Calculations on a Ta–Zr defect pair (Ta_Hf–Zr_Hf) in m-hafnium dioxide (charge -1, spin 1, about C1 symmetry, nucleus: O with 3 Hf at 2.12 to 2.24 Å and 1 Ta at 2.20 Å, 2.2 Å from the atom with the most spin) with HSE06 yield an isotropic hyperfine parameter a for ¹⁷O of 1.04 MHz, a ¹⁷O anisotropic hfi parameter (A∥ − a)/2 of -2.65 MHz, an e²qQ/h for ¹⁷O of -0.97 MHz, a nuclear quadrupole coupling asymmetry η of 0.52, a local spin population from Voronoi analysis of 0.071 electrons and a p-orbital spin population in the atom's PAW sphere of 0.010 electrons.